First-principles data

Gd₄AsSe₃ in I4/mmm | DFT-r2SCAN | formation energy from the elements: -2.00 eV atom⁻¹
TlCaPO₄·6H₂O in Pmn2₁ | r²SCAN+rVV10 | formation energy from the elements: -1.50 eV atom⁻¹
ZnTa₂O₆ in P4₂/mnm | DFT-r2SCAN | formation energy from the elements: -2.79 eV atom⁻¹
trigonal Mg₃As₂ | DFT-r2SCAN | formation energy from the elements: -0.76 eV atom⁻¹; vs measured: Mg3As2 (cubic, Ia-3): formation enthalpy = -421 kJ/mol
Ca₇Tl₂AlO₂ in Amm2 | vdW-DF-cx | formation energy from the elements: -1.28 eV atom⁻¹
ScSi₂ in Cmcm | DFT-r2SCAN | formation energy from the elements: -0.51 eV atom⁻¹
CaAg₂S₂ in P3̄m1 | r²SCAN+rVV10 | formation energy from the elements: -1.04 eV atom⁻¹
Ti₃Ni₄Al₂ in I4/mmm | DFT-r2SCAN | formation energy from the elements: -0.47 eV atom⁻¹
Mg3MoN4 in Pmn21 | DFT-HSE06 | formation energy from the elements: -0.84 eV atom⁻¹
K₂GeSe₃ in P1̄ | DFT-r2SCAN | formation energy from the elements: -1.02 eV atom⁻¹
ZnMnTi2O6 in R3 | r²SCAN+U | formation energy from the elements: -2.75 eV atom⁻¹
Er2PdGa3 in Cm | DFT-r2SCAN | formation energy from the elements: -0.84 eV atom⁻¹
CaGdPd₂As₂ in P6₃/mmc | DFT-r2SCAN | formation energy from the elements: -1.18 eV atom⁻¹
ZnBeSi₂N₄ in Pc | DFT-HSE06 | formation energy from the elements: -1.06 eV atom⁻¹
HgGa4As4Se in R3m | DFT-HSE06 | formation energy from the elements: -0.42 eV atom⁻¹
Bi₂OSe₂ in P4/nmm | r²SCAN+rVV10 | formation energy from the elements: -0.74 eV atom⁻¹